Calculated properties

AlInSr [#62]
functional: r²SCAN
volume per atom: 27.3 A^3/atom

AlGeY [#63]
functional: r²SCAN, from the Fermi surface
⟨ħω_p⟩: 4.17 eV

CsGaO₂ [#122], gap: HSE06, wavelength: 589, thickness: 500
functional: an independent-particle absorption spectrum (r²SCAN, shifted to HSE06's gap)
theoretical energy of the absorption threshold above the fundamental gap: 0.17 eV
polarization anisotropy of the absorption onset: 0.09 eV
abs. coeff. (589 nm): 0.00 per μm
theoretical maximum solar cell efficiency for a film 500 nm thick: 0.0 %
n at 589 nm: 1.81
birefringence value (Δn) at λ = 589 nm: 0.015

OSn [#202]
functional: r²SCAN
formation energy: -1.21 eV/atom
experiment: OSn (romarchite, P4/nmm): formation enthalpy = -285.8 kJ/mol

LuO₂Tl [#166]
functional: HSE06
theoretical direct band gap: 2.15 eV

GeO₄Rb₂Tl₂ [#14]
functional: r²SCAN+rVV10
magnetic moment: 0.00 μB/atom

As₄CaTh₃ [#221]
functional: r²SCAN
minimum over directions of the r2SCAN phonon-limited resistivity ρ at 300 K: 19.40 μΩ-cm
resistivity ratio of the least conductive to the most conductive direction at the r2SCAN level: 1
phonon-limited resistivity at 77 K from the Ziman formula (r2SCAN): 3.44 μΩ-cm
r2SCAN relative temperature coefficient of the electron-phonon resistivity, d(ln ρ)/dT, at 300 K: 0.35 % per K
τ_Drude(300 K): 15.9 fs
r2SCAN plasma frequency: 3.98 eV

KNaTe₂ [#194]
functional: r²SCAN+rVV10
theoretical density: 3.56 g/cm3
energy relative to the most stable decomposition products: 58 meV per atom
crystal binding energy relative to isolated atoms: 2.66 eV/atom

F₂N₂Rb₂W [#42]
functional: r²SCAN
theoretical band gap: 0.56 eV

MgBCH [#29]
functional: r²SCAN
formation energy: -0.22 eV/atom

B₂Pd₃Sr [#191]
functional: r²SCAN
theoretical density: 8.24 g/cm3
energy relative to the most stable decomposition products: 225 meV per atom
crystal binding energy relative to isolated atoms: 4.74 eV/atom
DOS at the Fermi level: 0.51 per eV per atom

LaPdTl [#189]
functional: PBEsol
logarithmic average phonon frequency ω_log: 8.8 meV
London penetration depth λ_L in the clean limit: 80 nm
intrinsic coherence length ξ_0: 142 nm
Fermi-surface variation of the superconducting energy gap Δ: 20 %
electron–phonon coupling constant times mean square phonon energy: 69 meV²

Bi₂PbS₄ [#166]
functional: r²SCAN+rVV10
remark: without LO-TO splitting
ω_max(Γ): 261 cm^-1

Br₄Ga₂I₃K [#8]
functional: r²SCAN+rVV10
magnetic moment: 0.00 μB/atom

OsSbZr [#216]
functional: anisotropic Eliashberg theory in PBEsol
anisotropic Eliashberg T_c: 5.5 K

BaCd₂I₆ [#13]
functional: HSE06
theoretical band gap: 3.36 eV

BaBrN₃ [#129]
functional: r²SCAN
volume per atom: 21.8 A^3/atom

Ag₂F₈SrZr [#139]
functional: r²SCAN
volume per atom: 14.4 A^3/atom

Ba₂N₃V [#64]
functional: r²SCAN+rVV10
static dielectric constant ε_0: 20.2

F₁₅Hg₈O₄Sb₃ [#2]
functional: r²SCAN
theoretical Kane energy at the minimum direct band gap: 0.21 eV

GeO₆Sb₂ [#149]
functional: HSE06
theoretical direct band gap: 3.25 eV

NaTaMoO6 [Cm]
functional: r²SCAN+rVV10
remark: without LO-TO splitting
ω_max(Γ): 959 cm^-1

Be₂I₇Li₃ [#12]
functional: r²SCAN+rVV10
volume per atom: 30.6 A^3/atom

Cd₄Cu₃InPd₂ [#166]
functional: r²SCAN
volume per atom: 16.3 A^3/atom